With r2SCAN+U, we obtain for VNb4CaO12 (No. 1) a thermal-conductivity-weighted median phonon mean free path Λ50 at room temperature (Boltzmann transport, r2SCAN with Hubbard U) of 29.2 nm and a relative weight of four-phonon processes in the scattering of heat-conducting phonons at room temperature (r2SCAN+U Boltzmann transport) of 7.4 %.